Computed values

reactant complex of the gas-phase protolysis Ti(CH3CH(CH3)O)4 + HCl → Ti(CH3CH(CH3)O)3Cl + CH3CH(CH3)OH, calculated as a singlet by r2SCAN-D4//ωB97X-D3(BJ) (remark: not checked against measurements) => enthalpy at 298 K with respect to the infinitely separated reactants -40.9 kJ/mol
exit-channel complex of the gas-phase protolysis WF$_{6}$ + CH$_{3}$C(O)OH ⟶ W(CH$_{3}$C(O)O)F$_{5}$ + HF, calculated as a singlet by PBE0-D3(BJ)//ωB97X-D3(BJ) (remark: not checked against measurements) => enthalpy at 298 K with respect to the infinitely separated reactants 18.5 kJ/mol
the reactant complex of the gas-phase protolysis Ta(OH)F4 + H2O → Ta(OH)2F3 + HF, singlet by PBE0-D3(BJ)//ωB97X-D3(BJ) (remark: not checked against measurements) => enthalpy at 298 K with respect to the infinitely separated reactants -78.4 kJ/mol
an intermediate of the gas-phase silylation Pt(CH3)2(cod) + SiH2Cl2 → Pt(SiHCl2)(CH3)(cod) + CH4, singlet, whose only reacting bonds are the old Pt-C and the new Pt-Si; cod: 1,5-cyclooctadiene by PBE0-D3(BJ)//ωB97X-D3(BJ) (remark: not checked against measurements) => enthalpy at 298 K with respect to the infinitely separated reactants -22.2 kJ/mol
prereaction complex for the ligand exchange WH$_{3}$(O)F(g) + AlH$_{3}$(g) → WH$_{4}$(O)(g) + AlH$_{2}$F(g), calculated as a singlet by PW6B95-D3(BJ)//ωB97X-D3(BJ) (ωB97X-V for some structures) (remark: not checked against measurements) => enthalpy at 298 K with respect to the infinitely separated reactants -134.3 kJ/mol
pre-reactive complex of the abstraction CrO$_{2}$Cl$_{2}$ + CH$_{3}$ → CrO$_{2}$Cl + CH$_{3}$Cl in the gas phase, spin-1/2 state by ωB97M-V//ωB97X-D3(BJ) (remark: not checked against measurements) => enthalpy at 298 K with respect to the infinitely separated reactants 1.8 kJ/mol
prereaction complex for the ligand exchange NbH$_{2}$Cl$_{3}$(g) + SiH$_{4}$(g) → NbH$_{3}$Cl$_{2}$(g) + SiH$_{3}$Cl(g), calculated as a singlet by PBE0-D3(BJ)//ωB97X-D3(BJ) (remark: not checked against measurements) => enthalpy at 298 K with respect to the infinitely separated reactants -13.6 kJ/mol
an intermediate of the gas-phase protolysis PtF6 + HBr → PtBrF5 + HF, triplet, whose only reacting bonds are the old Pt-F and the new H-F by ωB97M-V//ωB97X-D3(BJ) (remark: not checked against measurements; strong spin-orbit coupling is left out) => enthalpy at 298 K with respect to the infinitely separated reactants -170.7 kJ/mol
prereaction complex for the ligand exchange HfCl$_{4}$(g) + In(CH$_{3}$)$_{3}$(g) → Hf(CH$_{3}$)Cl$_{3}$(g) + In(CH$_{3}$)$_{2}$Cl(g), calculated as a singlet by r2SCAN-D4//ωB97X-D3(BJ) (remark: not checked against measurements) => enthalpy at 298 K with respect to the infinitely separated reactants -29.6 kJ/mol
reactant-side complex on the gas-phase abstraction pathway from CoH(PF$_{3}$)$_{4}$ + Cl to Co(PF$_{3}$)$_{4}$ + HCl, spin-1/2 state by r2SCAN-D4//ωB97X-D3(BJ) (remark: not checked against measurements) => enthalpy at 298 K with respect to the infinitely separated reactants -149.0 kJ/mol
reactant complex of the gas-phase ligand exchange Mo((CH3)3CN)2Cl2 + AlH3 → MoH((CH3)3CN)2Cl + AlH2Cl, calculated as a singlet by PW6B95-D3(BJ)//ωB97X-D3(BJ) (remark: not checked against measurements) => enthalpy at 298 K with respect to the infinitely separated reactants -126.9 kJ/mol
product complex of the gas-phase ligand exchange Ti(CH3CH(CH3)O)4 + SiH2Cl2 → Ti(CH3CH(CH3)O)3Cl + SiH2ClOCH(CH3)2, calculated as a singlet by PW6B95-D3(BJ)//ωB97X-D3(BJ) (remark: not checked against measurements) => enthalpy at 298 K with respect to the infinitely separated reactants -91.1 kJ/mol